{"compound": "amorphous In-Ga-Zn oxide (In:Ga:Zn = 2:1:3)", "system": "Zn atom (bonded to 4 O and 1 H; to 5 O without the defect; 2.15 Å from the defect) at an O vacancy holding one H (charge -1; as H on metal; the missing O was bonded to 1 In and 3 Zn; nearest metals Zn at 2.0 Å, Zn at 2.2 Å, In at 2.2 Å, Zn at 2.4 Å and Zn at 3.2 Å)", "method": "r2SCAN", "remark": "such values missed their lab check; a learned potential made the glass; it may ionize in a larger cell; metals trap two of the electrons, and in HSE06 such forms are almost never as stable as charge +1", "nuclear quadrupole coupling constant C_Q of ⁶⁷Zn [MHz]": -25.0, "quadrupolar asymmetry parameter ηQ": 0.75}
{"compound": "Br segregant at the Σ3 (111)[1-10] STGB in bcc Mo", "system": "solute on the Mo site 0.8 Å away from the interface plane, boundary area of 0.69 nm² per solute atom", "method": "r2SCAN", "remark": "this method missed its lab check; the solute relaxes over 1 Å off that site", "segregation energy relative to a substitutional site in bulk Mo (negative = favorable segregation) [eV]": -1.45}